Q: What does a mean-field microkinetic model on rev-vdW-DF2 (worse than guessing on published processes) give for thermal MoO2Br2/SiCl4/H2 ALD of MoSi2 on tetragonal MoSi2(110) with Mo/Si termination (doses: 10 Pa for 2 s then 100 Pa for 10 s then 100 Pa for 10 s, with 5 s purges) (remark: this model missed its lab check; by-products leave only because the model's crowding weakens their binding; self-limited growth, off the film's composition, with solid SiO2 favoured)?
A: The net Mo growth per cycle (300 °C) is 1.3 atoms/nm², the net Si growth per cycle (300 °C) is 0.69 atoms/nm², the net Mo growth per cycle (400 °C) is 2.6 atoms/nm² and the net Si growth per cycle (400 °C) is 0.86 atoms/nm².